| Formula | System | Theory | Remark | Result |
|---|---|---|---|---|
| gaseous IrF3Cl⁺ | singlet, cation of: chlorotrifluoroiridium | r2SCAN-D4//ωB97X-D3(BJ) | a ground state's spin is unsure | E(triplet) − E(singlet) -0.15 eV; electronic spin-state splitting (quintet minus singlet) -0.14 eV |
| wurtzite-structure Al₀.₇₅Sc₀.₂₅N containing 8.33 at.% zinc and 8.33 at.% zirconium relative to total cations | stress-free, one quasi-random Al28Sc12Zr4Zn4N48 cell, single domain | DFT-PBEsol | the same calculation in r2SCAN+rVV10 missed its lab check | piezoelectric coefficient d33 32.9 pm/V; piezoelectric coefficient d31 -11.9 pm/V; piezoelectric coefficient d15 -3.2 pm/V; d33,f piezo coefficient of a clamped thin film (c-axis direction) 15.66 pm/V |